K1 Na1 O5 Sm1 Ta1 (P4/nmm, tetragonal), (100) face, 8.5 Å film / PBEsol / surface formation energy 0.8 J m⁻²
RbWCl6 (R-3m) / HSE06 (remark: doubtful: it includes the strain energy of another functional's geometry) / formation energy from the elements -1.2 eV atom⁻¹
Hg1 Mg7 S2 Te6 (Pm, monoclinic) / PBEsol / effective mass of electrons 0.15 m_0
Cs2PtHgBr6 (I4/mmm), (100) surface, 15.6 Å film / HSE06 / computed E$_{gap}$ 2.1 eV